Calculated properties

Within r2SCAN, MgFeAl$_5$ (No. 123) is found to have an enthalpy of formation of -0.1 eV/atom.
Mo$_3$CoB$_3$ (No. 63) was studied in r2SCAN, where its enthalpy of formation equals -0.5 eV/atom.
Within r²SCAN+rVV10, SrMg4Sn2 (P42/mnm) is found to have an enthalpy of formation of -0.4 eV/atom.
Within HSE06, K$_2$GeTe$_4$ (No. 14) is found to have an enthalpy of formation of -0.6 eV/atom.
KCuTe$_2$ (No. 14) was studied in r2SCAN, where its enthalpy of formation equals -0.5 eV/atom.
Within r2SCAN, Nb$_4$InC$_2$As (No. 187) is found to have an enthalpy of formation of -0.6 eV/atom.
Nd$_3$CuSiS$_7$ (No. 173) was studied in r²SCAN+rVV10, where its enthalpy of formation equals -1.8 eV/atom.
Within r2SCAN, Ti3WC4 (Pm-3m) is found to have an enthalpy of formation of -0.8 eV/atom.
ThCu$_2$Sn$_2$ (No. 129) was studied in r2SCAN, where its enthalpy of formation equals -0.4 eV/atom.
Sr$_2$PtN$_2$ (No. 139) was studied in r²SCAN+rVV10, where its enthalpy of formation equals -0.8 eV/atom.
Within HSE06, Ba$_3$Zn$_3$(TeO$_6$)(PO$_4$)$_2$ (No. 150) is found to have an enthalpy of formation of -2.3 eV/atom.
Within r2SCAN, Lu$_3$Sb$_2$Se (No. 164) is found to have an enthalpy of formation of -1.4 eV/atom.
In$_2$F$_3$ (No. 14) was studied in r2SCAN, where its enthalpy of formation equals -2.2 eV/atom.
YIn$_3$S$_6$ (No. 11) was studied in r²SCAN+rVV10, where its enthalpy of formation equals -1.2 eV/atom.
Within r²SCAN+U, Na$_4$Cu$_3$FeO$_8$ (No. 10) is found to have an enthalpy of formation of -1.3 eV/atom.
Within vdW-DF-cx, Ge$_5$Te$_6$ (No. 166) is found to have an enthalpy of formation of -0.1 eV/atom.
Cd$_3$Ti$_2$O$_7$ (No. 36) was studied in r2SCAN, where its enthalpy of formation equals -2.3 eV/atom.
Tb$_2$PbTe (No. 166) was studied in HSE06, where its enthalpy of formation equals -1.2 eV/atom.
Within HSE06, Cu$_2$ZnSiTe$_2$Se$_2$ (No. 1) is found to have an enthalpy of formation of -0.4 eV/atom.
Within HSE06+D3, LiCd$_2$InTe$_4$ (No. 121) is found to have an enthalpy of formation of -0.6 eV/atom.
Within PBEsol, Zr$_6$FeBi$_2$ (No. 189) is found to have an enthalpy of formation of -0.4 eV/atom.
Zn3InAlO6 (R3m) was studied in r2SCAN, where its enthalpy of formation equals -2.1 eV/atom.
Hg2Sn2Sb3P (C2) was studied in r²SCAN+rVV10, where its enthalpy of formation equals 0.0 eV/atom.
Within r²SCAN+rVV10, Th$_4$Bi$_3$ (No. 220) is found to have an enthalpy of formation of -0.6 eV/atom.